We ran DFT (r2SCAN) on an O atom (bonded to 2 In and 2 Zn; 3.64 Å from the defect) at interstitial H (charge -1; as H on metal; nearest metals In at 1.9 Å, In at 2.0 Å, Ga at 2.7 Å, Ga at 2.8 Å and Zn at 3.0 Å) in amorphous InGaZnO4 (cooled at 3 K/ps) (remark: not checked against measurements; a learned potential made the glass; usually not the lowest form at this charge; without the cell's charged background, about 0.2 eV higher per unit of positive charge; with the core hole its sign may differ) and found that its initial-state O 1s binding-energy shift (relative to its element's mean in the defect-free film) is -0.24 eV and its initial-state O 1s binding-energy shift (relative to the same atom without the defect) is -0.18 eV.